Computed values

InAlP2 (P-4m2) with Zn on 12.5% of the In sites (1.4×10²¹ cm⁻³), ordered alloy, periodic array of neutral dopants, at the undoped r2SCAN lattice, no spin-orbit coupling / LAK on r2SCAN geometries (remark: not checked against measurements) / energy of the conduction valley at 0.21 of the way from Γ to Z relative to the band edge (undoped host): 0.137 eV / change on doping in the energy of the conduction valley at 0.21 of the way from Γ to Z relative to the band edge: -0.025 eV / energy of the conduction valley at R relative to the band edge (undoped host): 0.324 eV / change on doping in the energy of the conduction valley at R relative to the band edge: -0.026 eV